At the DD-RSH-CAM level, K(i) in cubic Y2O3 (Ia-3, no. 206) (remark: the carriers may be the host's own; a lower state may be missing; a further charge may be stable; this method missed its lab check) shows a highest stable charge state of 1 e and a lowest charge state that is stable of 0.00 e.

At the HSE06 level, interstitial As in zinc-blende InP (F-43m) (remark: a lower state may be missing; a charge may not be stable; a further charge may be stable; this method missed its lab check) shows a highest stable charge state of 3 e.

According to r2SCAN+rVV10 with HSE06 band edges, interstitial Mg in cristobalite-like GeSe2 (I-42d) (remark: a further charge may be stable; a lower state may be missing) has a highest stable charge state of 2 e and a lowest charge state that is stable of 0.00 e.

According to r2SCAN with HSE06 band edges, Co(i) in zinc blende Ge0.5Si0.5 (remark: a lower state may be missing) has a highest stable charge state of 1 e.

According to r2SCAN+rVV10 with HSE06 band edges, interstitial As in rhombohedral Bi2Te3 (R-3m) (remark: a lower state may be missing; a further charge may be stable; this method missed its lab check) has a highest stable charge state of 3 e and a lowest charge state that is stable of -1 e.

According to DD-RSH-CAM, O on As's site in CuAu-ordered GaAlAs2 (P-4m2) (an ordered alloy) (remark: this method missed its lab check) has a highest stable charge state of 1 e and a lowest charge state that is stable of -1 e.

According to r2SCAN with HSE06 band edges, Pd(Al) in zinc blende AlAs has a highest stable charge state of 1 e.

According to r2SCAN with HSE06 band edges, Gd(Al) in ordered In0.125Al0.875N (Cm, no. 8) (chemically ordered alloy, 2a site, 4 N neighbors, mean bond length 1.91 Å) has a highest stable charge state of 1 e and a lowest charge state that is stable of 0.00 e.

At the HSE06 level, B(Al) in α-AlF3 (R-3c, no. 167) shows a highest stable charge state of 2 e and a lowest charge state that is stable of -1 e.

According to DD-RSH-CAM, As(i) in h-BN (remark: a lower state may be missing; a further charge may be stable; this method missed its lab check) has a highest stable charge state of 3 e and a lowest charge state that is stable of -2 e.

At the r2SCAN with HSE06 band edges level, interstitial As in Ta3N5 (Cmcm) (remark: a lower state may be missing; a further charge may be stable) shows a highest stable charge state of 3 e and a lowest charge state that is stable of -1 e.

According to r2SCAN+rVV10 with HSE06 band edges, Er on Mo's site in 2H-MoS2 (P63/mmc) (remark: this method missed its lab check) has a highest stable charge state of 0.00 e.